With LDA, we obtain for VNi3 (space group Fmmm, no. 69) an electronic density of states near the Fermi level (within about 0.4 eV) of 0.791 states/eV per atom.
With PBEsol, we obtain for ordered Ba0.75Sr0.25CuSb (space group C2/m, no. 12) an electronic density of states near the Fermi level (within about 0.4 eV) of 0.230 states/eV per atom, a highest Gamma-point phonon wavenumber of the calculated cell of 181.7 cm⁻¹ and a ΔE_mix vs. P63/mmc BaCuSb and P63/mmc SrCuSb of 3.761 meV/atom.
Calculations on ordered BaScAs0.5P0.5 (space group Imma, no. 74) with PBEsol yield an electronic density of states near the Fermi level (within about 0.4 eV) of 1.060 states/eV per atom, a Hill shear modulus of 13.53 GPa, a Young's modulus (Voigt–Reuss–Hill average) of 34.37 GPa, a highest Gamma-point phonon wavenumber of the calculated cell of 301.5 cm⁻¹, a ΔE_mix vs. P4/nmm BaScAs and P4/nmm BaScP of 2.224 meV/atom and a Hill-averaged Poisson ratio of 0.270.
With SG4, we obtain for CoGe2 (space group Fm-3m) (remark: doubtful) an electronic density of states near the Fermi level (within about 0.4 eV) of 0.482 states/eV per atom.